{"compound": "Co-Cu-Al compound Co2CuAl3", "space_group": "P4/mmm", "method": "DFT (r2SCAN)", "bulk modulus [GPa]": 161}
{"compound": "lutetium zinc selenide (Lu2ZnSe4)", "space_group": "Fd-3m", "method": "r2SCAN+rVV10", "minimum Zn–Se interatomic distance [Å]": 2.47, "minimum Lu–Se interatomic distance [Å]": 2.78}
{"compound": "Tb2TeSe2", "space_group": "Immm", "method": "r2SCAN+rVV10", "electron effective mass along [100] [m0]": 0.19, "me* along c [m0]": 0.57, "me*[010] [m0]": 1.3}
{"compound": "Sc-Zr-Ga compound Sc2ZrGa4", "space_group": "Immm", "method": "DFT (r2SCAN)", "avg. Bader charge (Sc) [e]": 1.46, "avg. Bader charge (Zr) [e]": 1.45, "avg. Bader charge (Ga) [e]": -1.09}
{"compound": "Mn-Ru-Zn compound MnRuZn2", "space_group": "I4/mmm", "method": "DFT (r2SCAN)", "PDOS(EF) of manganese 3d orbitals per eV per atom of Mn": 0.29, "PDOS(EF) of ruthenium 4d orbitals per eV per atom of Ru": 0.55, "PDOS(EF) of zinc 3d orbitals per eV per atom of Zn": 0.007}
{"compound": "Zr-Ta-Mo-Ir compound ZrTaMoIr", "space_group": "F-43m", "method": "DFT (r2SCAN)", "electronic density of states N(EF) with SO coupling [per eV per atom]": 0.22}
{"compound": "Sc4C2S", "space_group": "Cmcm", "method": "DFT (r2SCAN)", "number of 3d electrons per scandium atom in filled states": 1.8, "scandium 3d band centre (filled states only, Fermi level at zero) [eV]": -2.63, "number of 2p electrons per carbon atom in filled states": 3.5, "carbon 2p band centre (filled states only, Fermi level at zero) [eV]": -2.38, "number of 3p electrons per sulfur atom in filled states": 4.8, "sulfur 3p band centre (filled states only, Fermi level at zero) [eV]": -5.35}
{"compound": "C10H8Br2N2Zn", "space_group": "C2/c", "method": "r2SCAN+rVV10", "minimum H–C interatomic distance [Å]": 1.08, "minimum N–C interatomic distance [Å]": 1.34, "minimum N–Zn interatomic distance [Å]": 2.04, "minimum Zn–Br interatomic distance [Å]": 2.35}
{"compound": "In4P6N12S", "space_group": "Cm", "method": "r2SCAN + spin-orbit coupling", "r²SCAN bandgap including SOC [eV]": 0.99}
{"compound": "strontium dinitrate (Sr(NO3)2)", "space_group": "Fdd2", "method": "DFT (r2SCAN)", "number of 2p electrons per nitrogen atom in filled states": 1.8, "nitrogen 2p band centre (filled states only, valence band top at zero) [eV]": -7.61, "number of 2p electrons per oxygen atom in filled states": 4.5, "oxygen 2p band centre (filled states only, valence band top at zero) [eV]": -2.95}
{"compound": "ZrCoRhSn", "space_group": "F-43m", "method": "DFT (r2SCAN)", "number of 4d electrons per zirconium atom in filled states": 3.1, "zirconium 4d band centre (filled states only, Fermi level at zero) [eV]": -2.91, "number of 3d electrons per cobalt atom in filled states": 7.8, "cobalt 3d band centre (filled states only, Fermi level at zero) [eV]": -2.45, "number of 4d electrons per rhodium atom in filled states": 8.4, "rhodium 4d band centre (filled states only, Fermi level at zero) [eV]": -3.12}
{"compound": "Ra2AgF6", "space_group": "Cmce", "method": "DFT (r2SCAN)", "formation enthalpy [eV per atom]": -3.2}